crystal & space group & case & experiment & method & remark & magnetic moment [μB/atom] \\
\hline
cubic MnGa & P2₁3 & - & - & HSE06 & - & 1.99 \\
cubic VPd₂Al & Fm3̄m & - & - & PBEsol & not the ground state & 0.45 \\
Li2NiO2 & P-3m1 & - & - & WC & - & 0.40 \\
CrW3Sb8 & P422 & - & - & PBEsol & not the ground state & 0.18 \\
tetragonal VWTaO₆ & P4₂nm & - & - & r2SCAN & not the ground state & 0.21 \\
trigonal Sc₂MnRu₂Sn & P3̄m1 & - & - & v2-sregTM & - & 0.48 \\
cubic Tl₂VF₆ & Fm3̄m & - & - & r2SCAN & - & 0.11 \\
L12 TiCo3 & Pm-3m & - & - & r2SCAN & doubtful & 0.69 \\
tetragonal Pb₂CrO₄ & I4/mmm & at the lattice parameters of Ba₂CrO₄ & - & PBEsol & - & 0.29 \\
tetragonal Ti₄MoCu₃ & P4/mmm & - & - & PBEsol & doubtful & 0.22 \\
tetragonal Fe₃GaAl₂ & P4/mmm & under biaxial strain of -3.6% in the (001) plane, other dimensions fixed & - & AM05 & - & 0.33 \\
hexagonal Co₆ZnGaSi₄ & P6/mmm & - & - & HSE06 & doubtful: the cells may be in different spin or electronic states, so their differences needn't come from the stated change & 0.26 \\
trigonal CrCdAlF₆ & P312 & at the lattice parameters of CrCdInF₆ & - & HSE06 & - & 0.33 \\
monoclinic Mg₂VTaN₄ & P2/m & - & - & r2SCAN & - & 0.23 \\
VRuIrGa & F-43m & at 1.5 GPa & - & r2SCAN+rVV10 & - & 0.25 \\
triclinic Ba₂LaRuO₆ & P1̄ & biaxially strained by +0.5% in the (100) plane & - & vdW-DF-C09 & not the ground state & 0.30 \\
tetragonal WMn₂Pt & P4/mmm & +0.8% strain applied along the [110] axis & - & PBEsol+SOC & - & 0.48 \\
tetragonal CaZrCo₂ & P4/mmm & - & - & r2SCAN & - & 0.27 \\
tetragonal Ba₂Ag₂CoO₂Se₂ & I4/mmm & - & - & PBEsol & - & 0.26 \\
orthorhombic CoRh & Amm2 & at the lattice parameters of FeCo & - & PBEsol & doubtful & 0.41 \\
rhombohedral KRuF₆ & R3̄ & - & - & HISS & - & 0.38 \\
Ca2CoO3 & Immm & - & - & PBEsol & - & 0.18 \\
monoclinic WV₂S₂Se₄ & Cm & at the lattice parameters of WMo₂S₂Se₄ & - & PBEsol & - & 0.14 \\
tetragonal PdFeOTe & P4/nmm & at 4.5 GPa & - & r2SCAN & doubtful: this method may have relaxed the cell to another structure than the given one & 1.08 \\
rhombohedral MnHfF₆ & R3̄ & at the lattice parameters of MnTiF₆ & - & WC & - & 0.62 \\
Ti3IrCo2 & P4/mmm & - & - & MVS & - & 0.43 \\
tetragonal ScCuMnGe₂ & I4̄m2 & at the lattice parameters of YCuMnGe₂ & - & HSE06 & - & 0.80 \\
tetragonal Sc₃NiIn₂ & P4/mmm & - & - & PBEsol+SOC & - & 0.06 \\
Cu3Au-type Mn₃Ge & - & +2.4% strain applied along the [001] axis & unstrained Mn3Ge (D0_22, I4/mmm): saturation moment per atom 0.23 μB (298 K, composition Mn3.4Ge) & HSE06 & - & 3.22 \\
tetragonal FeCoNi₂ & P4/mmm & biaxially strained by -2% in the (001) plane & - & r2SCAN & - & 1.47 \\
rhombohedral MnHfO₃ & R3̄ & at the lattice parameters of MnPtO₃ & - & vdW-DF-cx & - & 0.00 \\
RuCo2Ag & P3m1 & at 6 GPa & - & PBEsol+SOC & - & 0.73 \\